Computed values

compound, symmetry, method, result, expt.
KNaSe4Tl2, I422, r2SCAN+rVV10, mass per unit volume 6.03 g/cm3; ΔE vs. competing phases 17 meV per atom; cohesive energy per atom 2.93 eV atom⁻¹, -
MoO3·H2O, C2, r2SCAN+rVV10, mass per unit volume 3.69 g/cm3; ΔE vs. competing phases 17 meV per atom; cohesive energy per atom 4.79 eV atom⁻¹, H2MoO4 (phase not stated): density = 3.11 g/cm³
ClHI2K2O6, Pca21, DFT (r2SCAN), mass per unit volume 3.64 g/cm3; ΔE vs. competing phases -9 meV per atom; cohesive energy per atom 3.08 eV atom⁻¹, -
CIn2Pb5Zr2, P-3m1, DFT (r2SCAN), mass per unit volume 9.65 g/cm3; cohesive energy per atom 4.08 eV atom⁻¹; DOS(E_F) 0.417 per eV per atom, -
HLi2MgSb, P4/mmm, hybrid DFT (HSE06), mass per unit volume 3.49 g/cm3; ΔE vs. competing phases 58 meV per atom, -
GeLi2Pd, F-43m, DFT (r2SCAN), mass per unit volume 5.86 g/cm3; ΔE vs. competing phases -23 meV per atom; cohesive energy per atom 3.33 eV atom⁻¹; DOS(E_F) 0.33 per eV per atom, -
O7SiTiY2, Cm, DFT (r2SCAN), mass per unit volume 3.98 g/cm3; ΔE vs. competing phases 32 meV per atom; cohesive energy per atom 6.96 eV atom⁻¹, -
Ba3H4O5, P-3m1, optB86b-vdW, mass per unit volume 4.17 g/cm3; ΔE vs. competing phases 67 meV per atom, -
Ca3Hg2, P4/mbm, DFT (r2SCAN), mass per unit volume 5.74 g/cm3; ΔE vs. competing phases -1 meV per atom; cohesive energy per atom 1.95 eV atom⁻¹; DOS(E_F) 0.73 per eV per atom, -
KP8, P2/c, r2SCAN+rVV10, mass per unit volume 2.04 g/cm3; ΔE vs. competing phases 24 meV per atom; cohesive energy per atom 3.44 eV atom⁻¹, -
NaLaO2, R-3m, DFT (r2SCAN), mass per unit volume 5.00 g/cm3; ΔE vs. competing phases 49 meV per atom; cohesive energy per atom 5.51 eV atom⁻¹, -
Tl2ZrF6, P-3m1, r2SCAN+rVV10, mass per unit volume 6.79 g/cm3; ΔE vs. competing phases 29 meV per atom; cohesive energy per atom 4.94 eV atom⁻¹, -
ClSZr, Cmcm, r2SCAN+rVV10, mass per unit volume 3.77 g/cm3; ΔE vs. competing phases 22 meV per atom; cohesive energy per atom 5.44 eV atom⁻¹; DOS(E_F) 0.36 per eV per atom, -
Cs2NaGaF6, R-3m, r2SCAN+rVV10, mass per unit volume 4.77 g/cm3; ΔE vs. competing phases -37 meV per atom; cohesive energy per atom 4.23 eV atom⁻¹, -
NbOs, P4/mmm, DFT (PBEsol), mass per unit volume 14.92 g/cm3; DOS(E_F) 1.04 per eV per atom, -
Y2Ni2Ga, Immm, DFT (r2SCAN), mass per unit volume 6.60 g/cm3; ΔE vs. competing phases -10 meV per atom; cohesive energy per atom 4.63 eV atom⁻¹; DOS(E_F) 0.57 per eV per atom, -
BBeHf, P63/mmc, DFT (r2SCAN), mass per unit volume 9.78 g/cm3; ΔE vs. competing phases 7 meV per atom; cohesive energy per atom 6.10 eV atom⁻¹; DOS(E_F) 0.32 per eV per atom, -
GaSnSr, P3m1, DFT (r2SCAN), mass per unit volume 5.30 g/cm3; ΔE vs. competing phases 32 meV per atom; cohesive energy per atom 3.23 eV atom⁻¹; DOS(E_F) 0.37 per eV per atom, -
FSSc, Pmmn, r2SCAN+D4, mass per unit volume 2.85 g/cm3; ΔE vs. competing phases 102 meV per atom, -
KNaSe, Pnma, r2SCAN+rVV10, mass per unit volume 2.85 g/cm3; ΔE vs. competing phases -44 meV per atom; cohesive energy per atom 2.90 eV atom⁻¹, -
MnNaSb, P4/nmm, DFT (r2SCAN), mass per unit volume 4.19 g/cm3; cohesive energy per atom 2.71 eV atom⁻¹, "density = 4.39 g/cm³ (Cu2Sb type, measured density)"
BGaO4Sn, Pmc21, r2SCAN+rVV10, mass per unit volume 5.18 g/cm3; cohesive energy per atom 5.57 eV atom⁻¹, -
Pb2IBr2Cl, Pmc21, r2SCAN+rVV10, mass per unit volume 6.64 g/cm3; cohesive energy per atom 3.06 eV atom⁻¹, -
C2PbSc4TlY2, I4/mmm, DFT (r2SCAN), mass per unit volume 6.44 g/cm3; ΔE vs. competing phases 20 meV per atom; DOS(E_F) 0.38 per eV per atom, -
cadmium zirconate (CdZrO3), R-3, r2SCAN+rVV10, mass per unit volume 6.36 g/cm3; ΔE vs. competing phases 47 meV per atom; cohesive energy per atom 5.93 eV atom⁻¹, -
CaSi2Tc2, I4/mmm, DFT (r2SCAN), mass per unit volume 5.58 g/cm3; ΔE vs. competing phases 26 meV per atom; cohesive energy per atom 5.28 eV atom⁻¹; DOS(E_F) 0.50 per eV per atom, -
Li2CdMnF6, R3, r2SCAN+U, mass per unit volume 4.34 g/cm3; ΔE vs. competing phases 34 meV per atom, -
CoNiP, F-43m, DFT (r2SCAN), mass per unit volume 7.18 g/cm3; ΔE vs. competing phases -16 meV per atom; cohesive energy per atom 4.76 eV atom⁻¹; DOS(E_F) 0.41 per eV per atom, -
barium tellurite (BaTeO3), R3m, r2SCAN+rVV10, mass per unit volume 6.12 g/cm3; ΔE vs. competing phases 97 meV per atom; cohesive energy per atom 4.71 eV atom⁻¹, -
RhSbTh, F-43m, DFT (r2SCAN), mass per unit volume 10.07 g/cm3; ΔE vs. competing phases -118 meV per atom; cohesive energy per atom 5.82 eV atom⁻¹, -
Ca4Li3N4Rh, Pm, DFT (r2SCAN), mass per unit volume 3.29 g/cm3; ΔE vs. competing phases 117 meV per atom; cohesive energy per atom 3.78 eV atom⁻¹, -
potassium chlorostannate (K2SnCl6), R-3, r2SCAN+rVV10, mass per unit volume 2.81 g/cm3; ΔE vs. competing phases -118 meV per atom; cohesive energy per atom 3.26 eV atom⁻¹, "K2SnCl6 (cubic, Fm-3m): density = 2.71 g/cm³"